First-principles data

bare monoclinic HfO2(-111), etch step *OH + *OH → *O + H2O(g) (H2O forming from OH and a neighbouring OH; once the site has reacted with 2 HF), 1.31 nm² cell
functional: RPBE//r2SCAN+rVV10
remark: not checked against measurements; a better way to the gas may need less; a higher saddle may lie on the way; other bonds change too; the initial surface may have a lower form; the reference surface relaxed to a lower form; the saddle covers only a later part of the step
largest cumulative energy rise from any state to a later one on the reaction and desorption pathway: 2.08 eV

AlN, sulfur-hafnium pair ($\mathrm{S_{N}}$–$\mathrm{Hf_{Al}}$), charge 0, spin 1, about C3v symmetry, nucleus: Al with 4 N at 1.84 to 1.91 Å, 3.2 Å from the atom with the most spin, mean of 6 alike
functional: DD-PBE0 on HSE06 geometries
Voronoi spin population of the atom: 0.031 electrons

amorphous SiO$_{2}$ with a surface OH concentration of 4.1 × 10¹⁴ cm⁻², etch step (*O)2SiF2 + H(g) → (*O)SiF2• + *OH (H• breaking the Si-O back bond, from the O side; once the site has reacted with 1 HF), site starting with two Si–F bonds (1.57, 1.58 Å) and two Si–O bonds (1.60, 1.61 Å) on one Si, rupture of the 1.61 Å bond, 1.45 nm² per cell
functional: r2SCAN+rVV10
remark: not checked against measurements; one patch of a glass that a learned potential made; one site of one small amorphous model; the surface is metastable, as it has a lower form
energy of adsorption before reaction (negative = favourable): -0.11 eV

reaction MoH(Cp)* → Mo(Cp)* + H* on Si-terminated Mo5Si3(110)
functional: harmonic transition-state theory on RPBE//rev-vdW-DF2
log10 of the forward rate coefficient in s⁻¹ at 200 °C: 12.5
log10 of the forward rate coefficient in s⁻¹ at 300 °C: 12.7
log10 of the forward rate coefficient in s⁻¹ at 400 °C: 12.7
log10 of the reverse rate constant in s⁻¹ at 300 °C, per site at unit coverages: 11.6

Ni$_{2}$Si in No. 62, vacancy-assisted bismuth migration, starting pair Bi_Ni–V_Ni, lowest pair with Bi at Si's site, cell axes with b < a < c
functional: r²SCAN
remark: not checked against measurements; the host rearranges differently round the pair and the lone vacancy
binding energy of the solute–vacancy pair (positive values mean binding): 1.48 eV

exchange reaction SiCl(CH$_{3}$)$_{3}$(g) + GeH$_{4}$(g) → SiHCl(CH$_{3}$)$_{2}$(g) + GeH$_{3}$CH$_{3}$(g)
functional: transition-state theory with Eckart tunneling on CCSD(T)//ωB97X-D3(BJ)
remark: not checked against measurements; its basis overbinds saddles with such heavy atoms, so the barrier is probably too low
log₁₀ of the rate coefficient in cm³ molecule⁻¹ s⁻¹ at 100 °C in the high-pressure limit: -59.2
log₁₀ of the rate coefficient in cm³ molecule⁻¹ s⁻¹ at 200 °C in the high-pressure limit: -49.6
log₁₀ of the rate coefficient in cm³ molecule⁻¹ s⁻¹ at 300 °C in the high-pressure limit: -43.3
log₁₀ of the rate coefficient in cm³ molecule⁻¹ s⁻¹ at 400 °C in the high-pressure limit: -38.9

ferroelectric orthorhombic ZrO$_{2}$ (space group Pca21) with 1.56% of the anion sites occupied by S, polarization flipped uniformly in a stress-free Zr$_{32}$O$_{63}$S cell, Pbcm route with oxygen moving to the other side of the cation planes
functional: HSE06 on r2SCAN+rVV10 geometries
remark: not checked against measurements
polarization switching barrier: 143.1 meV per formula unit

amorphous In-Ga oxide (In:Ga = 1:2), Ga atom (neighbours O at 1.83, 1.85, 1.89 and 1.91 Å; nearest metal Ga at 3.04 Å; 3.76 Å from the defect) at an O vacancy (charge +2; the missing O was bonded to 1 In and 2 Ga; nearest metals In at 2.1 Å, Ga at 2.2 Å, Ga at 2.4 Å, Ga at 3.0 Å and Ga at 3.7 Å)
functional: LAK on r2SCAN geometries
remark: such values missed their lab check; a learned potential made the glass; includes a lasting rearrangement of the glass
⁷¹Ga quadrupole coupling constant (C_Q): 24.7 MHz
quadrupolar asymmetry: 0.34

Al$_{2}$Ti in No. 65, vacancy-nitrogen pair ($\mathrm{V_{Ti}}$–$\mathrm{N_{i}}$), axes labelled so that a is shorter than b
functional: r²SCAN
remark: not checked against measurements
formation energy relative to the most stable N site in the extreme Al-rich limit, where a native defect has zero formation energy: 0.21 eV
formation energy relative to the most stable N site in the extreme Ti-rich limit, where a native defect has zero formation energy: 1.75 eV
formation energy relative to the most stable N site, at the midpoint of the chemical potential range: 0.98 eV

the aqueous oxidation of the Ge-Si bond of GeH(SiH3)2-SiH3 (a cluster model of SiGe) by peracetic acid with HF, 3 further explicit waters, etchant at 1 mol/L, its parts already together, one-step oxidation
functional: ωB97M-V/SMD//B3LYP-D4
remark: this method missed its lab check; ωB97M-V's barriers for Ge and SiGe are far above those from measured etch rates
Gibbs energy of activation at 25 °C taken as the largest increase from the reactants or any preceding minimum: 118.4 kJ mol⁻¹
log₁₀(k$_{TST}$/s⁻¹) per bond (25 °C, [preassociated etchant] = 1 M): -7.9

HfSiO$_{4}$ in No. 141, silver interstitial, in the lowest-energy configuration along its migration path
functional: HSE
remark: a rival form or path lies close; not checked against measurements
relaxation volume in charge state 0: 15.1 Å3

otherwise clean Si(001)-2×1, band of the scissor of SiH2 bonded to two Ge (one mode per cell) at the reacting site before the step SiH2* → SiH* + H* (bridging neighbouring atoms of two dimers in one row (Ge and Ge)), 2.4 nm² cell
functional: GGA-PBEsol
remark: not checked against measurements
IR intensity per cell with the field normal to the surface: 44 km/mol

nitrided SiO$_{2}$ film on a 4H-SiC(11$\bar{2}$0) substrate, Si atom (bonded to 4 C at 1.88 to 1.90 Å; 4.2 Å from the defect's centre; 6.8 Å into the 4H-SiC from the other interface) at interstitial H (charge +1; 7.3 Å into the 4H-SiC from the interface) in a stack
functional: r2SCAN ΔSCF on HSE06 geometries
remark: atoms' shifts narrowly missed their lab check; one small model of the interface; the frozen core made Si's shifts 12% too large in test molecules
Si 2p core-level shift relative to the same atom in the defect-free structure: 0.38 eV

amorphous In-Zn-O with In:Zn = 2:1, O atom (bonded to 3 In at 2.04 to 2.12 Å), quenched sample no. 6, free of defects
functional: r2SCAN with semicore states
remark: such values missed their lab check; a learned potential made the glass
¹⁷O quadrupole coupling C_Q (eQV_zz/h): 5.11 MHz

hydroxylated (001)-oriented monoclinic ZrO$_{2}$ with 7.5 bridging OH nm⁻², plus 7.5 adsorbed HCl nm⁻², cell area 1.07 nm²
functional: r2SCAN+rVV10
remark: a rebuilt layer, which a real surface needn't reach
n$_{bb}$,broken per simulation cell: 4

non-crystalline InGaZnO$_{4}$ formed by cooling at 270 kelvin per picosecond, Zn atom (bonded to 5 O; 2.52 Å from the defect) at two interstitial H from a split H2 (charge 0; as one H on metal and a hydroxyl; the metals nearest to either H are Zn at 1.7 Å, In at 2.1 Å, Zn at 2.5 Å, Zn at 2.5 Å and In at 2.7 Å)
functional: r²SCAN
remark: not checked against measurements; a learned potential made the glass; with the core hole its sign may differ
Zn 1s BE shift (initial state only) vs. mean Zn BE of the defect-free film: -0.20 eV
initial-state zinc 1s core-electron binding energy minus that of the same atom without the defect: 0.29 eV

gaseous GaH(NEtMe), name: (ethylmethylamido)hydridogallium
functional: G0W0@ωB97X-D3(BJ)//ωB97X-D3(BJ)
remark: not checked against measurements
ionisation energy of occupied level 13, counted from the highest, degenerate levels grouped: 19.6 eV
ionisation energy of occupied level 14, counted from the highest, degenerate levels grouped: 21.4 eV
ionisation energy of occupied level 15, counted from the highest, degenerate levels grouped: 24.0 eV
ionisation energy of occupied level 16, counted from the highest, degenerate levels grouped: 25.8 eV
ionisation energy of occupied level 17, counted from the highest, degenerate levels grouped: 27.5 eV

HI(ads) → H(ads) + I(ads) on Ir(111) at 13.6 nm⁻² F precoverage, A = 1.03 nm²
functional: harmonic transition-state theory on r2SCAN+rVV10//rev-vdW-DF2
remark: the same calculation in rev-vdW-DF2 missed its lab check on clean surfaces' barriers
log10 of the reverse rate constant in s⁻¹ at 300 °C, per site at unit coverages: 6.1

unsupported w-ZnO(0001) film (P6_3mc, 7 cation layers), 2×2 cell, with 2 × (OH⁻ added on the positive face and H⁺ added on the negative face), doped with 2 N for O and 1 O vacancy per 36 Å² cell, dopants in the middle layers
functional: r2SCAN+rVV10
remark: not checked against measurements
average number of cation neighbors of N: 4
mean distance from N to its bonded neighbours: 1.920 Å
average Bader charge of N: -1.41 e
minimum distance r$_{min}$ from N to the O vacancy site: 3.18 Å
minimum distance between nitrogen atoms: 3.18 Å
shortest distance from O vacancy to N: 3.18 Å

IrSi in No. 62, V_Ir–Br complex, Br with 6 Si and 1 Ir neighbors, incl. vacancy formation, μ_Br from HBr with H$_{2}$ released, μ_Ir from pure Ir
functional: RPBE on rescaled r2SCAN geometries
remark: not checked against measurements
E$_{sol}$ (no ZPE): 4.74 eV
solution energy E$_{sol}$ with r²SCAN ZPE: 4.75 eV

β-Si3N4 in P63/m, Ge on Si's site next to Hf on Si's site, charge -1, spin 1/2, about C1 symmetry, nucleus: Si with 4 N at 1.65 to 1.74 Å, 3.09 Å from the atom with the most spin
functional: HSE
remark: this charge is never the stable one; the isotropic part lacks core polarization
²⁹Si A-tensor principal component of least magnitude: -53.3 MHz
²⁹Si hyperfine parameter A$_{2}$ (principal values ordered by magnitude): -53.5 MHz
largest-magnitude principal value of the ²⁹Si hyperfine tensor: -62.2 MHz

non-crystalline Ga$_{2}$O$_{3}$, O atom (bonded to 3 Ga; 3.80 Å from the defect) at an O vacancy holding one H (charge -1; as H on metal; the missing O was bonded to 3 Ga; nearest metals Ga at 1.5 Å, Ga at 1.7 Å, Ga at 2.0 Å, Ga at 3.1 Å and Ga at 3.3 Å)
functional: HSE06 on r2SCAN geometries
remark: such values missed their lab check; a learned potential made the glass; metals trap two of the electrons
¹⁷O quadrupole coupling C_Q (eQV_zz/h): 5.58 MHz

amorphous InGaZnO_x (In/Ga/Zn molar ratio 1/4/1), Zn atom (neighbours O at 1.91, 2.23 and 2.26 Å; H at 1.73 Å; nearest metal Ga at 2.91 Å; 1.73 Å from the defect) at an O vacancy holding two H (charge 0; as two H on metals; the missing O was bonded to 1 In, 1 Ga and 1 Zn; nearest metals Zn at 2.1 Å, Ga at 2.2 Å, In at 2.6 Å, Ga at 2.8 Å and Zn at 3.1 Å)
functional: LAK ΔSCF on r2SCAN geometries
remark: not checked against measurements; a learned potential made the glass
ΔE$_{B}$(Zn 2p) with respect to the pristine-film Zn average: 0.55 eV

reaction Cu(hfac)(cod)* → Cu(cod)* + hfac* on Al-terminated θ-CuAl2(001) precovered with 3.8 C2H5 per nm², 1.83 nm² cell, cod: 1,5-cyclooctadiene, hfac: hexafluoroacetylacetonate
functional: harmonic transition-state theory on rev-vdW-DF2
remark: this method missed its lab check on clean surfaces' barriers; the layer rearranges into a higher form than its reference, and a lower one may exist; may be too fast, as any rise to the separated fragments isn't counted
log10 of the reactive sticking probability at 300 °C, assuming no blocking by the layer: 0.0